DFT results

crystal; case; method; result
interstitial boron impurity just beneath the (100) face of rhodium; 1.7 B atoms/nm², lowest-energy site within 2.15 Å below the surface; rev-vdW-DF2; "B height above the topmost atoms of the clean surface -1.64 angstrom; d_min(B–Rh) 1.96 angstrom; Bader net atomic charge Q(B) 0.39 e"
ferromagnetic Ni(100) with subsurface interstitial B; 1.8 boron atoms per nm², in the most stable of the sites lying 2.15 to 4.3 Å under the surface; rev-vdW-DF2; "B height above the topmost atoms of the clean surface -3.38 angstrom; d_min(B–Ni) 1.88 angstrom; Bader net atomic charge Q(B) 0.04 e; net change in the slab magnetic moment -2.1 μ_B"
subsurface interstitial B under the W(110) surface; 1.8 B atoms/nm², most stable site up to 2.15 Å deep; rev-vdW-DF2; "B height above the topmost atoms of the clean surface -0.78 angstrom; d_min(B–W) 2.00 angstrom; Bader net atomic charge Q(B) -0.95 e"